{"formula": "SnTaS4", "sg": "P2/m, #10", "case": "neutral vacant S site (next to 2 Sn and 1 Ta), 24-atom cell, from the pure elements", "xc": "PBE+D3(BJ)", "energy of formation [eV]": 1.3}
{"formula": "In6ZnGeN8", "sg": "P3m1, #156", "case": "neutral vacant N site (site 4 of 4), 32-atom cell, from the pure elements", "xc": "PBE", "energy of formation [eV]": 1.5}
{"formula": "A15 trivanadium silicide", "sg": "Pm-3n, #223", "case": "neutral antisite Si on the vanadium sublattice, 32-atom cell, V-rich", "xc": "PET-OMAD-S (machine-learned potential)", "energy of formation [eV]": 2.2}
{"formula": "ordered SnS1.25Se0.75", "sg": "Pm, #6", "case": "neutral vacant Se site (site 2 of 3), 24-atom cell, from the pure elements", "xc": "PET-OMAD-S+D3(BJ) (machine-learned potential)", "energy of formation [eV]": 1.4}